Calculated properties

CuGaSi₂As₄ (I4̄, tetragonal) by DD-RSH-CAM with spin-orbit coupling -> calculated bandgap energy 1.1 eV
calcium gallate (Fd3̄m, cubic) by DFT (r2SCAN) -> shear elastic modulus 42 GPa, Young's modulus E 116 GPa
TiTa2O4N2 (P-1), (10-2) surface by DFT (r2SCAN) -> E_surf 1.4 J m⁻²
scandium oxyiodide (P2₁/c, monoclinic) by r²SCAN+rVV10 -> ΔHf -2.8 eV/atom
ordered ZnI₂.₅Cl₀.₅ (C2/c, monoclinic) by r²SCANh -> cell volume per atom 40 Å^3/atom
Hf₄BN₃ (Pm3̄m, cubic) by DFT (r2SCAN) -> shear elastic modulus 179 GPa, Young's modulus E 433 GPa
CsPbBi (C222₁, orthorhombic) by r²SCANh -> calculated minimum direct band gap 1.55 eV, ρ_calc 6.85 g/cm³, energy above the lowest-energy combination of other phases -61 meV/atom
CeHf₇O₁₆ (P1̄, triclinic) by DFT (r2SCAN) -> K0 207 GPa
In₃AlTi₂Se₁₀ (Cm, monoclinic) by r²SCAN+rVV10 -> ρ_calc 5.29 g/cm³, energy above the lowest-energy combination of other phases 65 meV/atom, E_coh 3.93 eV/atom
RbPrSiSe₄ (P2₁, monoclinic) by r²SCAN+rVV10 -> cell volume per atom 30 Å^3/atom
K₂NaSbSeS₃ (Cmc2₁, orthorhombic) by r²SCAN+rVV10 -> magnetic moment per atom 0.0 Bohr magnetons per atom
BaPbAl₄O₈ (Pm, monoclinic) by DD-RSH-CAM with spin-orbit coupling -> calculated bandgap energy 6.5 eV
CdI (R3̄m, rhombohedral), (0001)-oriented surface by DFT (r2SCAN) -> E_surf 0.0 J m⁻²
indium(I) chloride (Cmcm, orthorhombic), (010)-oriented surface by DFT (r2SCAN) -> ionization potential (IP) 4.5 eV
PtGaO2 (P63/mmc) by DFT (r2SCAN) -> cell volume per atom 11 Å^3/atom
indium sulfide (P6₃mc, hexagonal) by r²SCAN+rVV10 -> magnetic moment per atom 0.0 Bohr magnetons per atom
BaThIr₂Si₆ (P4mm, tetragonal) by r²SCAN, with independent particles -> Im(ñ) of the film at 193 nm 2.34, film refractive index at 193 nm 1.71, absorber thickness for OD = 3 at λ = 193 nm 46 nm
La2Ga3AlN6 (P1) by DFT (r2SCAN) -> cell volume per atom 14 Å^3/atom
Sn₅PoTe₄ (R3m, rhombohedral) by r²SCAN+rVV10 -> magnetic moment per atom 0.0 Bohr magnetons per atom
Ba₂HgGe (Fm3̄m, cubic) by r²SCAN+rVV10 -> ρ_calc 6.75 g/cm³, energy above the lowest-energy combination of other phases 14 meV/atom, E_coh 2.97 eV/atom, DOS(EF) 0.05 per eV per atom
Si (P42/ncm) by r²SCANh -> calculated bandgap energy 1.4 eV [experiment: Si (α): band gap 1.1 eV]
zinc antimonite (P4₂/mbc, tetragonal), (110)-oriented surface by DFT (r2SCAN) -> ionization potential (IP) 6.3 eV
MgTiRuS₄ (Imma, orthorhombic) by DFT (r2SCAN) -> cell volume per atom 19 Å^3/atom
YTa₃S₆ (P6₃22, hexagonal) by hybrid DFT (HSE06) -> calculated minimum direct band gap 1.48 eV
Ca2YCu2Si2S (P21/m) by phonons alone in r²SCAN, at 300 K -> electron MFP at room temperature (r²SCAN, incl. SOC correction if any) 5.1 nm, phonon-limited electrical resistivity at room temperature (r2SCAN, including any spin-orbit correction) 48.84 uOhm cm
beta-diplatinum silicide, (213̄1)-oriented surface by DFT (r2SCAN) -> E_surf 1.5 J m⁻²
α-GeSe (Pnma) by optB86b-vdW -> sliding energy barrier 11.27 meV Å⁻², sliding energy barrier (higher value if there are two interlayer gaps) 11.27 meV Å⁻²
NdNiSb₂ (P4/nmm, tetragonal) by DFT (r2SCAN) -> ΔHf -0.8 eV/atom
Mg₂SbN₃ (Imm2, orthorhombic) by DFT (r2SCAN) -> shear elastic modulus 63 GPa, Young's modulus E 162 GPa
TiSnF₆ (P1, triclinic) by r²SCAN, harmonic -> lowest Γ-point optical phonon frequency (r2SCAN, negative if imaginary) 29 cm⁻¹, r2SCAN maximum zone-center phonon frequency without the nonanalytic correction 694 cm⁻¹, softest cell-doubling zone-boundary phonon in r2SCAN (imaginary frequencies given as negative) 18 cm⁻¹, largest imaginary phonon frequency (r2SCAN, given as negative, 0 if none) 0 cm⁻¹, max. phonon freq. (r2SCAN) 722 cm⁻¹, first moment of the normalized r2SCAN phonon density of states 263 cm⁻¹
CaBi₄Nb₂O₁₁Te (Pmc2₁, orthorhombic) by r²SCANh -> calculated bandgap energy 1.1 eV
Ga₄V₂O₁₁ (P2₁3, cubic) by DFT (r2SCAN) -> ΔHf -2.1 eV/atom